First-principles data

r2SCAN run on R3m InGaZnO4 with 11.1% of the Zn atoms replaced by V (1.4×10²¹ cm⁻³), ordered uncharged dopants in a crystal with separate gallium and zinc layers, r2SCAN-optimized lattice of the undoped material, spin-orbit effects ignored (remark: not checked against measurements) finished: fraction of the conduction band edge state on vanadium = 0.6 %, exchange splitting of the conduction band minimum (minority minus majority spin) = 0.015 eV
TASK on r2SCAN geometries run on 4H polytype of SiC (P6₃mc) with vanadium substituted for 2.78% of its carbon atoms (1.3×10²¹ dopants per cm³), supercell with periodic neutral dopants, hexagonal site, 4 nearest-neighbour Si, lattice vectors of the undoped host (r2SCAN), site symmetry m, scalar-relativistic (no SOC) (remark: not checked against measurements; another form is close in energy, and other methods may prefer it) finished: fraction of the conduction band edge state on vanadium = 11 %, exchange splitting of the conduction band minimum (minority minus majority spin) = 0.003 eV